Zr2HfCa3N6 (100) surface (space group C2/m), 7.0 Å thick; r2SCAN+rVV10; calculated band gap 1.1 eV